Simulation summary

Formula	Symmetry	Case	Method	N(E) within ~0.4 eV of EF [states/eV per atom]
Zr₃HfSb₂As₂	P3m1	Oᵢ× center, 32-atom supercell	r²SCAN+rVV10	0.323